Task: estimate the CAM-B3LYP result for α-GeSe (Pnma).
Answer: computed widest gap near the Fermi level 4.287 eV and computed gap between filled and empty levels 4.287 eV
As measured, it has a band gap of 1.16 eV (orthorhombic).

Task: estimate the LDA result for I substituting for Se (site 3 of 3) in Tl2SiSe3 (P-1) (5.56% I).
Answer: net spin moment of the cell 1 μB and largest spin moment on one atom 0.418 μB

Task: estimate the r2SCAN result for CdAt3 (C2).
Answer: lattice constant a 13.24 Å, lattice constant b 7.088 Å and lattice constant c 9.462 Å

Task: estimate the HSE06 result for the (10-10) surface of La6AlSb2 (P-62m) (7.3 Å film).
Answer: work function 2.6 eV

Q: What does r2SCAN give for a Ti<sub>2</sub>RuCoSi<sub>2</sub>(100) slab (Pmn2<sub>1</sub>) (film thickness 7.6 Å)?
A: The work function is 4.4 eV.

Q: What does MACE-MPA-0 (machine-learned potential) give for Pt<sub>4</sub>B (R-3m)?
A: The volume is 14 Å³ per atom.

Q: What does PBEsol give for Mo<sub>6</sub>C<sub>2</sub>AsP (Amm2)?
A: The volume is 13 Å³ per atom.

Task: estimate the r2SCAN result for a neutral Ga vacancy (site 2 of 3) in InGa5Al2N8 (C222) (32-atom cell).
Answer: net spin moment of the cell 3 μB and largest spin moment on one atom 0.604 μB

Q: What does HSE06 give for the (100) surface of Zr3TaN2 (Cmcm) (11.4 Å film) (remark: doubtful: it includes the strain energy of another functional's geometry)?
A: The surface energy is 2.4 J/m².

Q: What does r2SCAN give for SrCa<sub>5</sub>HfO<sub>8</sub> (Immm)?
A: The mean electron mass is 0.70 electron masses.

Q: What does r2SCAN give for Cu substituting for Zn in Au2ZnAt4 (P-42m) (1 in 4)?
A: The substitution energy is 1.2 eV.

Task: estimate the HSE06 result for an Au<sub>2</sub>Ag<sub>8</sub>In(110) slab (C2/m) (film thickness 7.9 Å).
Answer: work function 4.1 eV

Task: estimate the r2SCAN result for Sc-site Zr in Sc<sub>2</sub>MoGa<sub>5</sub> (I4mm) (1 out of 8).
Answer: substitution energy 0.2 eV

Task: estimate the HSE06 result for Cs<sub>2</sub>PtSSe (Imm2).
Answer: energy of formation -1.0 eV per atom

Task: estimate the SOGGA result for an Ir<sub>2</sub>PtGe<sub>4</sub>(001) slab (C2/m) (film thickness 11.3 Å).
Answer: computed band gap 0.0 eV

Q: What does HSE06 give for a Zr<sub>6</sub>CN<sub>2</sub>(10-10) slab (P-31m) (film thickness 19.6 Å)?
A: The density of states within about 0.2 eV of the Fermi level is 0.673 states/eV per atom.

Task: estimate the HSE03 result for a CsK<sub>2</sub>AsO<sub>4</sub>(100) slab (I-42m) (film thickness 15.9 Å).
Answer: electron affinity 1.7 eV

Q: What does MACE-MPA-0 (machine-learned potential) give for a NiAuSnBi(11-20) slab (P3m1) (film thickness 8.4 Å)?
A: The surface energy is 0.6 J/m².

Task: estimate the HSEsol result for the (100) Ga2MnWO8 surface (Cmmm) (9.5 Å thick film).
Answer: computed band gap 0.8 eV

Q: What does r2SCAN give for a neutral Pb vacancy defect (site 1 of 5) in Pb<sub>5</sub>SnS<sub>5</sub>Te (Cm) (36-atom supercell, elemental reference states) (remark: doubtful: it includes the strain energy of another functional's geometry)?
A: The defect formation energy is 1.9 eV.

Q: What does PBEsol give for ZrTi<sub>4</sub>N<sub>5</sub> (I4/m)?
A: The lattice constant a is 6.778 Å and the lattice constant c is 4.297 Å.

Q: What does LDA give for a (001)-oriented surface of Y<sub>2</sub>Te<sub>3</sub> (yttrium(III) telluride) (Fddd) (film thickness 19.3 Å)?
A: The ionization potential is 5.1 eV.

Q: What does HSE06 give for neutral antisite Cu on the Ca sublattice (3-fold site) in SrCa<sub>2</sub>Cu<sub>2</sub> (Cc) (30-atom supercell, elemental reference states) (remark: doubtful: it includes the strain energy of another functional's geometry)?
A: The defect formation energy is 1.0 eV.

Q: What does LDA give for Sb-site As (3-fold site) in KV<sub>3</sub>Sb<sub>5</sub> (potassium vanadium antimonide) (P6/mmm) (1 out of 15)?
A: The density of states within about 0.4 eV of the Fermi level is 0.612 states/eV per atom.